Computed values

HSE06 hybrid DFT gives Cu on Si's site in Si2N2O (Cmc21) (charge +1, spin 2, about C1 symmetry, nucleus: Si with 1 O at 1.61 Å and 3 N at 1.71 to 1.74 Å, 3.15 Å from the atom with the most spin, mean of 2 alike) (remark: the isotropic part lacks core polarization) a weakest principal silicon-29 hyperfine coupling of 7.09 MHz, a median-magnitude eigenvalue of A(²⁹Si) of 7.65 MHz and a ²⁹Si HF tensor principal value Aii (largest in magnitude) of 8.04 MHz.
HSE06 hybrid DFT gives a substitutional In impurity neighboring a native Si interstitial in diamond cubic silicon (Fd-3m) (charge 0, spin 1/2, about Cs symmetry, nucleus: Si with 4 Si at 2.35 to 2.40 Å, 2.73 Å from the atom with the most spin) (remark: probably depends on the cell's size; rough, as it's sensitive to the k-mesh; the isotropic part lacks core polarization) a weakest principal silicon-29 hyperfine coupling of -3.06 MHz, a median-magnitude eigenvalue of A(²⁹Si) of -4.65 MHz and a ²⁹Si HF tensor principal value Aii (largest in magnitude) of -5.67 MHz.
HSE06 hybrid DFT predicts that a F dopant on a C site neighboring interstitial F in 4H-silicon carbide (P6_3mc) (4H polytype, charge +1, spin 1/2, on the quasi-cubic site of C, about C1 symmetry, nucleus: Si with 1 F at 1.80 Å and 3 C at 1.83 to 1.85 Å, 3.63 Å from the atom with the most spin) (remark: probably depends on the cell's size; the isotropic part lacks core polarization) has a weakest principal silicon-29 hyperfine coupling of -17.9 MHz, a median-magnitude eigenvalue of A(²⁹Si) of -18.5 MHz and a ²⁹Si HF tensor principal value Aii (largest in magnitude) of -71.7 MHz.
HSE06 hybrid DFT predicts that an O dopant on a N site in β-silicon nitride (charge -2, spin 1/2, on the N site with 3 Si at a mean 1.74 Å, about C1 symmetry, nucleus: Si with 1 O at 1.68 Å and 3 N at 1.79 to 1.83 Å, 2.92 Å from the atom with the most spin) (remark: this charge is never the stable one; the isotropic part lacks core polarization) has a weakest principal silicon-29 hyperfine coupling of -289 MHz, a median-magnitude eigenvalue of A(²⁹Si) of -291 MHz and a ²⁹Si HF tensor principal value Aii (largest in magnitude) of -344 MHz.
HSE06 hybrid DFT predicts that a Ge dopant on a Si site neighboring the O vacancy in alpha-quartz silica (P3_221) (charge +1, spin 1/2, about C1 symmetry, nucleus: Si with 4 O at 1.61 to 1.62 Å, 3.2 Å from the atom with the most spin) (remark: this charge is never the stable one; the isotropic part lacks core polarization) has a weakest principal silicon-29 hyperfine coupling of -22.6 MHz, a median-magnitude eigenvalue of A(²⁹Si) of -22.6 MHz and a ²⁹Si HF tensor principal value Aii (largest in magnitude) of -29.3 MHz.
HSE06 hybrid DFT gives a native Ge interstitial in zinc-blende SiGe (F-43m) (an ordered alloy, charge +1, spin 1/2, about Cs symmetry, nucleus: Si with 4 Ge at 2.40 to 2.41 Å, 4.58 Å from the atom with the most spin, mean of 2 alike) (remark: this charge is never the stable one; the isotropic part lacks core polarization) a weakest principal silicon-29 hyperfine coupling of -56.8 MHz, a median-magnitude eigenvalue of A(²⁹Si) of -57.0 MHz and a ²⁹Si HF tensor principal value Aii (largest in magnitude) of -64.3 MHz.